Computed values

## amorphous WO3 slab with a surface OH density of 4.1 per nm², modeling the native oxide on tungsten, reaction O-H* + Ru(acac)3 → O-Ru(acac)2* + Hacac (Ru(acac)3 = tris(acetylacetonato)ruthenium), 1.46 nm² cell
rev-vdW-DF2//r2SCAN+rVV10 results
remark: r2SCAN+rVV10 missed its lab check on barriers; a higher saddle may lie on the way; an unconfirmed saddle; one patch of a glass that a learned potential made
energy barrier with respect to the adsorbed state: 0.84 eV
TS energy relative to separated reactants: -0.48 eV

## aqueous [FeCl(H2O)5]²⁺, octahedral, sextet
B3LYP-D4/C-PCM with no outer waters results
O–H bond length for the most positively charged H: 0.973 angstrom
zero-point energy: 327.8 kJ mol⁻¹
CN(Fe): 6

## hydrogen interstitial in a-InGaZnO4, 168-atom sample no. 5
HSE06 (relaxed in HSE06) + transition-state theory with r2SCAN prefactors results
remark: a learned potential made the glass; the activation energy is too high, to judge by measurements
log10 diffusion coefficient (cm²/s) of the defect with charge +1 at T = 100 °C: -18.0
log10 diffusion coefficient (cm²/s) of the defect with charge +1 at T = 200 °C: -14.7
log10 diffusion coefficient (cm²/s) of the defect with charge +1 at T = 300 °C: -12.5
log10 diffusion coefficient (cm²/s) of the defect with charge +1 at T = 400 °C: -10.9

## elementary step SiH2CH3* + * → CH3* + SiH2* on Si-terminated CoSi2(111)
rev-vdW-DF2 results
remark: not checked against measurements
surface reaction energy ΔE, each adsorbate in its own cell: -0.04 eV

## MoCl5/hydroxylated α-Al2O3(0001), bridging OH density 15.3 nm⁻², coverage 0.73 per nm², reacted: MoOHCl5 (with OH from the surface, unbound)
ωB97M-V//r2SCAN+rVV10 results
remark: not checked against measurements; other products may be lower
energy of reactive adsorption from the gas phase, negative for exothermic adsorption: -1.23 eV

## Mg–Fe pair (neutral atoms, isolated), lowest electronic state found, positive if the Fe end is positive
scalar-relativistic r2SCAN results
μ(R = 0.45 Å): 2.68 D
μ(R = 0.5 Å): 1.88 D
μ(R = 0.6 Å): 0.73 D
μ(R = 0.7 Å): -0.28 D
μ(R = 0.8 Å): -1.48 D
μ(R = 0.9 Å): -2.24 D

## bare ruthenium (0001) substrate, band of the in-plane vibration of H bonded to three Ru (the lower in wavenumber of 2 such; one mode per cell) at the reacting site after the step NH3 → NH2* + H* (NH3 dissociates at a bond to H), 1.0 nm² cell
rev-vdW-DF2 results
remark: not checked against measurements; the product may have lower forms
out-of-plane IR intensity per cell: 0.1 km/mol

## beta-silicon nitride (P6_3/m), Mg_Si–C_Si pair, charge -1, C1 symmetry, local vibrational mode: the 3rd highest of 3 found about its light atoms, mostly of atoms other than the defect's C, in a phonon gap
DFT-r2SCAN results
remark: its lab check passed, but had no case like this; further local modes may be missing; may lie within the host's longitudinal optical band
¹²C→¹³C isotope shift of the harmonic frequency for the defect's C atom: -1.9 cm⁻¹

## 2H-tungsten disulfide, Se_S, 2H polytype, at the measured lattice, charge 0
DFT-r2SCAN results
average Bader charge of 3 W atoms 2.5 Å from the defect center: 1.30 e
average Bader charge of 6 S atoms 3.2 Å from the defect center: -0.68 e
QTAIM charge of a single S atom 3.3 Å away from the defect centre: -0.69 e
average Bader charge of 3 S atoms 3.4 Å from the defect center: -0.69 e
average Bader charge of 2 W atoms 4.0 Å from the defect center: 1.35 e
average Bader charge of 2 S atoms 4.6 Å from the defect center: -0.68 e

## Ruddlesden–Popper (RP) compound Sr2TiO4, (001) film clamped to the lattice of SrMoO3, space group Fmm2, the ideal Ruddlesden-Popper cell's axes a ≤ b
DFT (LDA) results
remark: not checked against measurements; functionals disagree on how polar it is; its symmetry isn't settled
site-averaged Ti polar displacement δa: 0.017 angstrom
mean Ti polar displacement along the b axis: 0.017 angstrom
site-averaged Ti polar displacement δc: 0.000 angstrom

## single Ir adatom on Ir(111) with 25% of the surface-layer atoms replaced by In
DFT-PBEsol results
remark: not checked against measurements; the added element's arrangement is assumed
lowest-barrier direction's hop activation energy: 1.038 eV
Ea for exchange with a surface atom: 1.223 eV

## hydrogen interstitial defect in a-In-Ga-O, In/Ga = 1/2, charge +1, as a hydroxyl whose O is bonded to In at 2.16 Å, In at 2.20 Å, Ga at 2.26 Å, with the next O 1.8 Å from H
DFT-r2SCAN results
remark: a learned potential made the glass; this method's wavenumbers just missed their lab check
harmonic vibrational frequency of the O-H stretch: 3256 cm⁻¹
d_O-H: 0.989 angstrom
net charge on H by Bader partitioning: 0.60 e

## ZrF4(s) (C2/c), etch reaction ZrF4(s) + PMe3(g) → ZrF4(PMe3)(g)
r2SCAN+rVV10 results
overall reaction energy per atom removed: 1.67 eV

## B-substituted GaN in the layered hexagonal phase, kept flat, with B at 2.08% cation-site occupancy, stress-free, one quasi-random Ga47BN48 cell
r2SCAN+rVV10 results
remark: not checked against measurements
ΔE relative to wurtzite: 481.3 meV per formula unit

## fluorinated monoclinic ZrO2(-111) (restructured, F-bearing) after a surface uptake of 6.0 HF nm⁻², removal of one surface atom as ZrF4(g), 1.33 nm² cell
rev-vdW-DF2//r2SCAN+rVV10 results
remark: not checked against measurements; a rebuilt layer, which a real surface needn't reach; an upper bound
lowest removal energy found among the sites, with any ligands supplied by the surface: 2.06 eV

## amorphous mixed oxide of indium, gallium and zinc in the atomic proportions 1:2:1, H atom (neighbours Ga at 1.60 Å (which has 4 O); nearest O at 2.57 and 2.58 Å) at interstitial H (charge -1; as H on metal; nearest metals Ga at 1.6 Å, Ga at 2.4 Å, Ga at 2.7 Å, Ga at 2.8 Å and Zn at 3.4 Å)
LAK on r2SCAN geometries results
remark: such values missed their lab check, which had only other elements; a learned potential made the glass; usually not the lowest form at this charge
²H NMR quadrupolar coupling parameter C_Q: 0.067 MHz
asymmetry parameter of the nuclear quadrupole interaction: 0.11

## acetic acid adsorbed on bare α-quartz SiO2(0001), closed by siloxane bridges, coverage 0.70 per nm², intact
r2SCAN+rVV10 results
shortest H···acceptor distance in an O-H···O hydrogen bond from the adsorbate: 2.20 angstrom
largest change in C-O bond length on adsorption: -0.009 angstrom
largest change in C-H bond length on adsorption: 0.006 angstrom
largest change in O-H bond length on adsorption: 0.004 angstrom

## clean GaN(10-10) surface after uptake of 12.2 F atoms/nm², reaction F(g) → F(surface), 0.99 nm² cell
rev-vdW-DF2//r2SCAN+rVV10 results
remark: not checked against measurements; a rebuilt layer, which a real surface needn't reach
integral reaction energy at this coverage, averaged from zero coverage: -4.28 eV

## the gas-phase dissociation LaMe⁻ → La⁻ + CH3
ωB97M-V//ωB97X-D3(BJ) results
remark: not checked against measurements; an atom's spin-orbit lowering may be too small
energy of dissociation at 0 K: 2.99 eV

## V_O near the a-HfO2/a-InGaZn4O7 interface, 0.1 Å into the amorphous InGaZn4O7 from interface 2, at a site bonded to 2 Hf + 1 Zn, Fermi level at the VBM of amorphous InGaZn4O7, against O2 molecules
HISS results
remark: one site in one model; a lower structure may be missing; not checked against measurements
defect formation energy E_f for q = +2: -2.92 eV

## bare Mo(110) slab, surface Mo atom (bonded to 10 Mo, and to O of the adsorbate; 0.1 Å above the adsorbate-free surface's top heavy atom; one of 3 alike) beside reacted MoO2Cl2 (split into ClMo (on Mo), 2 × O (on Mo) and Cl (on Mo)), coverage 0.89 per nm²
RPBE ΔSCF on r2SCAN+rVV10 geometries results
remark: its lab check passed, but had no case like this; other products may be lower
Mo 3d5/2 XPS peak position on a Fermi-referenced binding-energy scale calibrated with one measured line: 227.95 eV
XPS chemical shift of Mo 3d5/2 from the substrate component: 0.05 eV

## gas-phase reaction Sn(NMe2)4 + NH3 → Sn(NH2)(NMe2)3 + HNMe2
transition-state theory on ωB97M(2)//PBE0-D3(BJ) results
remark: not checked against measurements; the barrier from the reactants' complex may be much higher
log10 of the pseudo-first-order rate constant in s⁻¹ at 100 Pa of co-reactant and 200 °C: -2.0
log10 of the pseudo-first-order rate constant in s⁻¹ at 100 Pa of co-reactant and 300 °C: -1.1
log10 of the pseudo-first-order rate constant in s⁻¹ at 100 Pa of co-reactant and 400 °C: -0.5

## the reaction Rh(Me-amd)(CO)2* → Rh(CO)2* + Me-amd* on Rh(111), Me-amd: N,N'-dimethylacetamidinate
optB88-vdW//rev-vdW-DF2 results
remark: the same calculation in rev-vdW-DF2 missed its lab check
intrinsic activation energy of the surface step, from the adsorbed reactant: 0.26 eV
saddle-point energy with respect to the gaseous reactant: -3.25 eV

## a free-standing (111) film of 3 cation layers cut from monoclinic (P21/c) HfO2, bare
one-shot HSE06 on r2SCAN+rVV10 orbitals and geometries results
remark: this method missed its lab check; the k-mesh can miss a band edge
bulk-referenced ionization potential (average of the two surfaces): 8.11 eV